Simulation summary

(Mg, Ti)-codoped w-AlN with Mg on 8.33% and Ti on 8.33% of cation sites, (0001) thin film, in-plane biaxial strain +2%, one Al$_{40}$Mg$_4$Ti$_4$N$_{48}$ quasirandom supercell, homogeneous ferroelectric switching along the path through the planar h-BN-like configuration by HSE06 on r2SCAN+rVV10 geometries => theoretical band gap (at the transition state) 2.25 eV